pristine fcc Cu, uniaxially strained normal to (551) at 0 K, clamped laterally, no shear deformation, smallest cell, slip suppressed by construction | RPBE (remark: not checked against measurements) | maximum normal stress in a first-principles tensile test: 16.6 GPa